DFT results

When amorphous Nb32Pb7Te61 oxide is calculated with r2SCAN with HSE06's shift (remark: a learned potential made the glass), the theoretical Tauc-plot optical bandgap is 3.50 eV and the index of refraction (n) for 633 nm light is 2.202.